First-principles data

When the gas-phase electron-impact dissociative ionization e + SnCl3Br → SnCl3⁺ + Br + 2e is calculated with ωB97M-V//ωB97X-D3(BJ) (remark: not checked against measurements), the minimum energy thermochemically required for the reaction at 0 K is 11.62 eV. When the point defect Fe_Ga in wurtzite GaN (charge -1, spin 2, about Cs symmetry, nucleus: Ga with 4 N at 1.91 to 1.96 Å, 3.17 Å from the atom with the most spin, mean of 2 alike) is calculated with DD-PBE0 on HSE06 geometries (remark: the isotropic part lacks core polarization), the isotropic hf interaction constant a of ⁶⁹Ga is 11.5 MHz and the axial hyperfine coupling constant b of ⁶⁹Ga (with A∥ = a + 2b) is 0.69 MHz. We ran binary-encounter-Bethe (BEB) theory on Hartree-Fock orbitals with an ωB97M-V threshold on gaseous MoOCl(OEt) (name: chloro(ethoxo)oxomolybdenum) (remark: not checked against measurements; Hartree-Fock's electronic state may differ from DFT's) and found that its maximum total electron-impact ionization cross section is 14.7 Å² and its electron energy at the ionization cross section maximum is 83 eV. When the reaction Hf-O + HF → Hf-F + H-O of one molecule with one Hf-O bond in HfO2 in the amorphous state (at one 1.92 Å bond picked for a low transition state and for a low product, with the attacked Hf bonded to 7 O, and the leaving O to 2 Hf at an angle of 113° to the bond, in the product) is calculated with r2SCAN+rVV10 (remark: a learned potential made the glass; other bonds change too; the molecule falls apart with no barrier; the attacked bond doesn't fully break), the Bader charge on Hf at the site of attack is 2.66 e, the partial charge (Bader) on the leaving O is -1.29 e, the Bader charge on the F atom of the molecule is -0.77 e and the QTAIM charge of the transferred H atom is 0.64 e. We ran ωB97M-V//r2SCAN+rVV10 on the reaction Si-H* + Ru(tmm)(CO)3 → Si-Ru(CO)3(tmm·H)* (Ru(tmm)(CO)3 = tricarbonyl(trimethylenemethane)ruthenium) on (101) surface of α-cristobalite SiO2 with 4.9 Si–H bonds per nm² (slab cell with a surface area of 1.63 nm²) (remark: r2SCAN+rVV10 missed its lab check on barriers) and found that its activation barrier relative to the adsorbed state is 2.79 eV and its transition-state energy referenced to the reactants at infinite separation is 2.32 eV. We ran PBE0-D3(BJ)//ωB97X-D3(BJ) on the gas-phase ion-pair formation e⁻ + W(NtBu)(NMe2) → W(NtBu)⁺ + NMe2⁻ + e⁻ (remark: not checked against measurements; a ground state's spin is unsure) and found that its minimum energy thermochemically required for the reaction at 0 K is 9.52 eV. When wurtzite Ga0.75Sc0.25N alloyed with Lu at 8.33% of the cation sites (stress-free, one Ga32Sc12Lu4N48 SQS, homogeneous ferroelectric reversal along the path through the layered-hexagonal nonpolar reference) is calculated with PBEsol (remark: the same calculation in r2SCAN+rVV10 missed its lab check; real films switch at far lower fields), the theoretical intrinsic coercivity from the steepest slope of the polarization-reversal path, forward is 18.8 MV/cm and the intrinsic coercive field from the maximum slope of the switching path, backward is 18.3 MV/cm. We ran LDA on Sn-doped monoclinic ZrO2 (P21/c) with 6.25% of cation sites doped and uncompensated O vacancies on 3.12% of O sites (zero stress, one Zr30Sn2O62 special quasirandom structure (SQS)) (remark: not checked against measurements) and found that its tr(ε^S)/3 (static, relative) is 20.9, its average high-frequency dielectric constant ε∞ is 5.57, its lowest principal static κ at fixed strain is 17.4, its middle eigenvalue of the static dielectric tensor at fixed strain is 21.7 and its largest principal static dielectric constant at fixed strain is 23.7.